Simulation summary

* Ca/W co-doped tetragonal HfO2 (P42/nmc) with 3.12% Ca and 3.12% W on the cation sites, zero stress, one Hf30CaWO64 special quasirandom structure (SQS): r²SCAN+rVV10 (remark: the tetragonal cell is distorted, and is tetragonal only on average) ECN(Ca) 7.6, average first-shell bond length of Ca 2.338 angstrom, ECN(Hf) 6.6, average first-shell bond length of Hf 2.135 angstrom, ECN(W) 4.4, average first-shell bond length of W 1.849 angstrom